Simulation summary

clean Rh(111), band of the C-H stretch of CH bonded to two C and Co (5 modes per cell) at the reacting site after the step CoCp(CO)2 → Co(C5H5)(CO)* + CO*, in-plane cell area of 1.0 nm² by r²SCAN+rVV10 (remark: such values missed their lab check in r2SCAN+rVV10; the product may have lower forms) => mean harmonic wavenumber weighted by IR intensity 3225 cm^-1, anharmonic wavenumber ν̃_anh (Morse approximation) 3099 cm^-1, harmonic frequency with H replaced by D 2393 cm^-1
β-Si3N4(0001) covered with NH2 (6.0 nm⁻²) and NH (6.0 nm⁻²), band of the bend of NH bonded to two Si (mixed with the torsion of NH2 bonded to Si; the lower in wavenumber of 2 such; one mode per cell) at the reacting site after the step N-H* + HfCl4 → N-HfCl3* + HCl, in-plane cell area of 1.5 nm² by PBEsol (remark: such values missed their lab check in r2SCAN+rVV10; the product may have lower forms) => ν̃_harm 689 cm^-1
hydroxylated (101) face of α-cristobalite SiO2 with 4.9 OH nm⁻² present as single silanols, band of the rock of CH3 bonded to C (mixed with the twist of CH2 bonded to C and Zn; the higher in wavenumber of 2 such; one mode per cell) at the reacting site after the step O-SiMe3* + ZnEt2 → O-ZnEt* + SiMe3Et (earlier: SiMe3(NMe2) binds at O-H and loses NMe2 as HNMe2), in-plane cell area of 1.6 nm² by PBEsol (remark: such values missed their lab check in r2SCAN+rVV10; the product may have lower forms) => ν̃_harm 1195 cm^-1
clean Ir(111), loss peak (mostly the Si-H stretch of SiH2 bonded to three Ir; the higher in wavenumber of 2 such) in the infrared difference spectrum (after less before, reacting groups only, field normal to the surface, 20 cm-1 line width) of the step SiH3* → SiH2* + H* (earlier: SiH4 dissociates at its bond to H), in-plane cell area of 1.0 nm² by r²SCAN+rVV10 (remark: such values missed their lab check in r2SCAN+rVV10; one H had left the Si atom beforehand, which the equation doesn't show; the product may have lower forms) => ν̃_harm 2170 cm^-1
cubic AlAs, carbon–vacancy complex (C_As–V_As), charge +2, Cs symmetry, local vibrational mode: the highest of 8, mainly a stretch of Al-C by RPBE at r²SCAN's lattice (remark: the structure may be metastable in r2SCAN) => ω_harm (64-site cell, 1 k-point) 706 cm^-1
otherwise H-covered Si(001)-2×1, band of the umbrella of GeH3 bonded to Sn (one mode per cell) at the reacting site after the step Ge2H6(g) → GeH3* + GeH3* (at the two atoms of one dimer (bare Si and bare Sn)), 2.4 nm² cell by rev-vdW-DF2 (remark: the product may have lower forms) => ν̃_harm 726 cm^-1
m-HfO2(-111) surface without adsorbates, band of the C-H stretch of CH3 bonded to N (the higher in wavenumber of 2 such; one mode per cell) at the reacting site after the step SiMe2(NMe2)2 → SiMe2(NMe2)* + NMe2*, in-plane cell area of 1.3 nm² by rev-vdW-DF2 (remark: such values missed their lab check in r2SCAN+rVV10; the product may have lower forms) => ν̃_harm 3063 cm^-1
clean Al(111), band of the symmetric C-H stretch of CH3 bonded to Si (3 modes per cell) at the reacting site before the step SiMe3* → SiMe2* + Me* (earlier: SiMe3(NMe2) dissociates at its bond to NMe2), in-plane cell area of 1.1 nm² by PBEsol (remark: such values missed their lab check in r2SCAN+rVV10) => mean harmonic wavenumber weighted by IR intensity 2930 cm^-1
zinc-blende GaAs (F-43m), C on As's site next to Se on As's site, charge 0, Cs symmetry, local vibrational mode: the 3rd highest of 3, mainly a stretch of Ga-C by r2SCAN => ν_harm 545 cm^-1, ω_harm (64-site cell, 1 k-point) 547 cm^-1, harmonic vibrational wavenumber after ¹²C → ¹³C isotopic substitution of the defect's C 525 cm^-1
wurtzite GaN (P63mc), boron–tin complex (B_Ga–Sn_Ga), charge +1, C1 symmetry, local vibrational mode: the highest of 7 by RPBE at r²SCAN's lattice (remark: may lie within the host's longitudinal optical band) => ν_harm 779 cm^-1
clean Mo(110), band of the rock of CH3 bonded to C (mixed with the bend of CH bonded to two C and three Mo; bend of CH bonded to two C, Mo and Pt; one mode per cell) at the reacting site after the step Pt(MeCp)Me3 → Pt(MeCp)Me2* + Me*, in-plane cell area of 1.1 nm² by r²SCAN+rVV10 (remark: such values missed their lab check in r2SCAN+rVV10; other bonds also changed, which the equation doesn't show; the product may have lower forms) => ν̃_harm 1022 cm^-1
amorphous InGaZnO4 with a surface OH density of 6.9 nm⁻², band of the O-H stretch of OH bonded to two Zn (one mode per cell) at the reacting site before the step O-H* + Si(OEt)4 → O-Si(OEt)3* + EtOH, in-plane cell area of 1.2 nm² by rev-vdW-DF2 (remark: such values missed their lab check in r2SCAN+rVV10; one small patch, and a learned potential made the glass) => ν̃_harm 3678 cm^-1